{"formula": "AlGaIn6N8", "sg": "Cm", "case": "neutral vacancy on the N sublattice (V(N)) (site 4 of 8), supercell of 32 atoms", "xc": "HSE06", "remark": "doubtful", "net spin magnetisation per cell [μ_B]": 0.000, "maximum atom-resolved spin moment [μ_B]": 0.000}
{"formula": "Cs4HCl2Br", "sg": "P2/m", "case": "neutral Cl vacancy (site 2 of 2), 32-atom cell", "xc": "r2SCAN", "net spin magnetisation per cell [μ_B]": 1, "maximum atom-resolved spin moment [μ_B]": 0.018}
{"formula": "wurtzite ZnTe", "sg": "P63mc", "case": "Fe substituting for Zn, 25% Fe", "xc": "LDA", "remark": "doubtful: the moment doesn't fit the electron count, so bands are partly filled on this k-mesh", "net spin magnetisation per cell [μ_B]": 3.528, "maximum atom-resolved spin moment [μ_B]": 2.796}
{"formula": "FeNb2PtSn2", "sg": "I-42d", "case": "neutral vacancy on the Nb sublattice (V(Nb)), supercell of 24 atoms", "xc": "r²SCAN+rVV10", "net spin magnetisation per cell [μ_B]": 5, "maximum atom-resolved spin moment [μ_B]": 2.160}
{"formula": "Y2Se3", "sg": "C2/m", "case": "neutral Se vacancy (site 2 of 2), 30-atom cell", "xc": "WC", "remark": "doubtful: the moment doesn't fit the electron count, so bands are partly filled on this k-mesh", "net spin magnetisation per cell [μ_B]": 1.229, "maximum atom-resolved spin moment [μ_B]": 0.272}
{"formula": "AlO4W", "sg": "C2/m", "case": "Sb at the W position (Sb(W)), sublattice concentration 1/6", "xc": "optB88-vdW", "remark": "doubtful", "net spin magnetisation per cell [μ_B]": 0.009, "maximum atom-resolved spin moment [μ_B]": 0.002}
{"formula": "Cu2ZnSiSe4", "sg": "Pmn21", "case": "Fe substituting for Cu, 1 in 8", "xc": "PBEsol", "net spin magnetisation per cell [μ_B]": 3.074, "maximum atom-resolved spin moment [μ_B]": 2.590}
{"formula": "As2Ga3InP2", "sg": "Pmm2", "case": "neutral vacancy on the As sublattice (V(As)) (next to 4 Ga), supercell of 32 atoms", "xc": "DD-r²SCANH", "remark": "doubtful", "net spin magnetisation per cell [μ_B]": 0.500, "maximum atom-resolved spin moment [μ_B]": 0.083}
{"formula": "FeLa2NaO6", "sg": "R-3", "case": "Zr at the La position (Zr(La)), sublattice concentration 1/6", "xc": "PBEsol+U", "net spin magnetisation per cell [μ_B]": 8, "maximum atom-resolved spin moment [μ_B]": 2.813}
{"formula": "Cl6Cs2LiTl", "sg": "Fm-3m", "case": "neutral vacancy on the Cs sublattice (V(Cs)), supercell of 30 atoms", "xc": "PBEsol", "remark": "doubtful", "net spin magnetisation per cell [μ_B]": 0.013, "maximum atom-resolved spin moment [μ_B]": 0.002}
{"formula": "In2O6VZn", "sg": "P1", "case": "F at the O position (F(O)) (site 3 of 6), sublattice concentration 1/18", "xc": "r2SCAN", "net spin magnetisation per cell [μ_B]": 4, "maximum atom-resolved spin moment [μ_B]": 1.587}
{"formula": "AlB4N5", "sg": "I-4", "case": "Pb at the Al position (Pb(Al)), sublattice concentration 1/4", "xc": "r2SCAN", "net spin magnetisation per cell [μ_B]": 1, "maximum atom-resolved spin moment [μ_B]": 0.178}